Calculated properties

Q: What does sX-LDA give for Mo2S3Se (Pm)?
A: The calculated minimum vertical band gap is 1.742 eV.

Q: What does r2SCAN meta-GGA give for PdCoTiZr (P4mm)?
A: The a-axis lattice constant is 2.968 Å, the lattice parameter c is 7.047 Å, the density is 8.145 g/cm³, the average nearest-neighbor distance is 2.616 Å and the mean interatomic distance between cobalt and its 4 nearest neighbouring atoms is 2.465 Å.

Task: estimate the r2SCAN+D4 result for InGa3PBi3 (Amm2).
Answer: mean atomic volume 30.0 A^3/atom

Q: What does HSE06 hybrid DFT give for AlB2-type CrB₂ (P6/mmm) (+2.25% shear strain between [1-100] and [11-20])?
A: The lowest Γ-point phonon frequency excluding acoustic modes (imaginary reported as negative) is 424.8 cm-1.

Task: estimate the DFT (PBEsol) result for Al2InGaN4 (Amm2) (remark: without LO-TO splitting).
Answer: highest-frequency Γ mode without LO–TO splitting 723 cm-1

Q: What does TM give for Li₂SiF₆ (P-31m) (on the lattice of Li2TiF6)?
A: The calculated E_gap is 7.87 eV.

Task: estimate the r2SCAN meta-GGA result for kesterite SnZnCu₂Se₄ (-2% biaxial strain in the (001) plane).
Answer: strain energy 4.407 meV atom⁻¹ and ⟨σ∥⟩ (tension positive) -1.565 GPa

Q: What does TASK give for GaCl3 (P-1)?
A: The calculated minimum vertical band gap is 5.829 eV.

Q: What does HSE06 hybrid DFT give for Zn₂ZrSi (P4/mmm)?
A: The heat of formation is -0.42 eV/atom.

Task: estimate the HSE06 hybrid DFT result for Mo₂Zr₂CN (P2/m).
Answer: heat of formation -0.67 eV/atom

Q: What does SCAN give for Zn₄CaS₅ (I-4m2)?
A: The hole eff. mass (directional harmonic avg.) is 0.868 m0.

Q: What does DFT (PBEsol) give for AlLaSeS (Pm)?
A: The mean atomic volume is 22.2 A^3/atom.